Crystal; Symmetry; System; Functional; Remark; Result
4H-SiC; -; Gd incorporated on the C sublattice, Wyckoff 2a site with 4 Si neighbours, mean distance 1.89 Å, chemical potentials set to the elemental phases; HSE; "an unsure finite-size correction; the guest's 4f shell is frozen; not checked against measurements"; formation energy with Fermi level at valence band top (charge +5) 4.73 eV
cubic BN; -; C incorporated on the B sublattice, growth conditions chosen to minimise the dopant's formation energy, chemical potentials of 0 eV (C) and -1.6 eV (B) referenced to the elements; r2SCAN with HSE06 band edges; not checked against measurements; "formation energy with Fermi level at valence band top (charge +1) 0.02 eV; formation energy with Fermi level at valence band top (charge 0) 5.24 eV; formation energy with Fermi level at valence band top (charge -1) 10.50 eV; formation energy with Fermi level in mid gap 2.92 eV"
tetragonal BaTiO3; P4mm, No. 99; Al incorporated on the Ti sublattice, growth conditions chosen to minimise the dopant's formation energy, chemical potentials of -7.01 eV (Al) and -8.88 eV (Ti) referenced to the elements; r2SCAN with HSE06 band edges; "the perfect host is probably unstable at 0 K; not checked against measurements"; "formation energy with Fermi level at valence band top (charge +1) 1.15 eV; formation energy with Fermi level at valence band top (charge -1) 2.21 eV; formation energy with Fermi level in mid gap 0.55 eV"
rutile TiO2; P4_2/mnm, No. 136; Sb incorporated on the Ti sublattice, growth conditions chosen to minimise the dopant's formation energy, chemical potentials of -0.57 eV (Sb) and -6.03 eV (Ti) referenced to the elements; r2SCAN with HSE06 band edges + a polaron self-interaction correction; not checked against measurements; formation energy with Fermi level at valence band top (charge 0) 0.76 eV
C; Fd-3m, No. 227; substitutional Sn, chemical potentials referenced to the elemental phases; HSE; "not converged with the cell's size; not checked against measurements"; formation energy with Fermi level at valence band top (charge +1) 13.72 eV
B-Nb2O5; -; Mo interstitial, chemical potentials referenced to the elemental phases; HSE; "a lower state may be missing; a hybrid suits this metal reservoir poorly; not checked against measurements"; "formation energy with Fermi level at valence band top (charge +3) -8.88 eV; formation energy with Fermi level at valence band top (charge +1) -2.48 eV; formation energy with Fermi level at valence band top (charge 0) 1.07 eV"
monoclinic ZrO2; -; Pt incorporated on the Zr sublattice, growth conditions chosen to minimise the dopant's formation energy, chemical potentials of 0 eV (Pt) and -9.04 eV (Zr) referenced to the elements; r2SCAN with HSE06 band edges; "an unsure finite-size correction; not checked against measurements"; formation energy with Fermi level at valence band top (charge -4) 16.23 eV
hawleyite (CdS); -; Hf incorporated on the Cd sublattice, growth conditions chosen to minimise the dopant's formation energy, chemical potentials of -2.18 eV (Hf) and 0 eV (Cd) referenced to the elements; r2SCAN with HSE06 band edges; not checked against measurements; "formation energy with Fermi level at valence band top (charge +2) -2.18 eV; formation energy with Fermi level in mid gap -0.07 eV"
HfZrO4; P-1; In on Zr's site, an ordered alloy, in the growth that favours it most, with chemical potentials relative to the elements of -2.98 eV for In and -9.04 eV for Zr; r2SCAN with HSE06 band edges; not checked against measurements; "formation energy with Fermi level at valence band top (charge +1) 1.43 eV; formation energy with Fermi level at valence band top (charge -1) 2.93 eV; formation energy with Fermi level in mid gap 0.24 eV"
tetragonal HfO2; -; Y incorporated on the Hf sublattice, growth conditions chosen to minimise the dopant's formation energy, chemical potentials of -8.58 eV (Y) and -9.07 eV (Hf) referenced to the elements; r2SCAN with HSE06 band edges; not checked against measurements; "formation energy with Fermi level at valence band top (charge -1) 2.99 eV; formation energy with Fermi level in mid gap -0.19 eV"
wurtzite BeO; P6_3mc, No. 186; Ti incorporated on the Be sublattice, growth conditions chosen to minimise the dopant's formation energy, chemical potentials of -0.35 eV (Ti) and -0.67 eV (Be) referenced to the elements; r2SCAN with HSE06 band edges; not checked against measurements; "formation energy with Fermi level at valence band top (charge +2) -5.27 eV; formation energy with Fermi level at valence band top (charge +1) -1.57 eV; formation energy with Fermi level at valence band top (charge 0) 3.99 eV; formation energy with Fermi level at valence band top (charge -1) 12.22 eV; formation energy with Fermi level at valence band top (charge -2) 21.25 eV; formation energy with Fermi level in mid gap 3.21 eV"
beta-Ga2O3; C2/m, No. 12; Hf incorporated on the Ga sublattice, Wyckoff position 4i, 6-fold coordinated by O at 2.00 Å on average, chemical potentials chosen to minimize the formation energy, μ_Hf = -4.68 eV and μ_Ga = -0.17 eV referenced to the elements; r2SCAN with HSE06 band edges + a hydrogenic model with r2SCAN's band mass; not checked against measurements; formation energy with Fermi level at valence band top (charge 0) 1.47 eV
tetragonal PbTiO3; P4mm; In on Pb's site, in the growth that favours it most, with chemical potentials relative to the elements of -0.59 eV for In and 0 eV for Pb; r2SCAN with HSE06 band edges; not checked against measurements; "formation energy with Fermi level at valence band top (charge +1) -0.62 eV; formation energy with Fermi level at valence band top (charge 0) 1.52 eV; formation energy with Fermi level at valence band top (charge -1) 3.46 eV; formation energy with Fermi level in mid gap 0.91 eV"
α-Al2O3; R-3c; interstitial Ta, in the growth that favours it most, with chemical potentials relative to the elements of 0 eV for Ta; r2SCAN with HSE06 band edges; "a lower state may be missing; not checked against measurements"; "formation energy with Fermi level at valence band top (charge +2) 1.55 eV; formation energy with Fermi level at valence band top (charge +1) 6.80 eV; formation energy with Fermi level at valence band top (charge 0) 13.84 eV; formation energy with Fermi level at valence band top (charge -1) 21.33 eV; formation energy with Fermi level at valence band top (charge -2) 28.51 eV; formation energy with Fermi level at valence band top (charge -3) 36.61 eV"
ZnInGaO4; R3m; Pt on In's site, in the growth that favours it most, with chemical potentials relative to the elements of 0 eV for Pt and -2.76 eV for In; r2SCAN with HSE06 band edges; not checked against measurements; "formation energy with Fermi level at valence band top (charge +1) -1.70 eV; formation energy with Fermi level at valence band top (charge -1) 4.87 eV; formation energy with Fermi level in mid gap -0.18 eV"
InAl7N8; Cm; Zn on In's site, an ordered alloy, with chemical potentials relative to the elements of -0.03 eV for Zn and 0 eV for In; r2SCAN with HSE06 band edges; "the defect may not keep this charge in a larger cell; not checked against measurements"; formation energy with Fermi level at valence band top (charge +1) 1.84 eV